Compound & Space group & System & Theory & Remark & Result \\
\hline
gaseous ZrI4 & - & name: zirconium tetraiodide & CCSD(T)//ωB97X-D3(BJ) & - & vertical ionisation energy (VIE) 9.42 eV \\
gas-phase reaction MnCp2 + H2O → MnCp(OH) + CpH & - & - & CCSD(T)//PBE0-D3(BJ) & not checked against measurements; a ground state's spin is unsure & 298 K reaction enthalpy 37.4 kJ/mol \\
Si & Fd-3m & recoiling Si atom, bonded to 4 Si, 144-atom cell at 0 K, kicked along [1 -0.62 0.12], 43° from pointing at a bonded neighbour, on a line that passes 1.0 Å from the Si atom 3.7 Å ahead, one trajectory after a recoil of 17.2 eV & r²SCAN molecular dynamics & - & kinetic energy of the primary knock-on atom at 37.35 fs 2.91 eV; kinetic energy of the primary knock-on atom at 55.55 fs 1.36 eV \\
CHCN adsorbed on Cu(111) & - & - & r²SCAN+rVV10//rev-vdW-DF2 & the same calculation in rev-vdW-DF2 missed its lab check & formation energy taking CH₄(g), NH₃(g) and H₂(g) as reference states 4.54 eV \\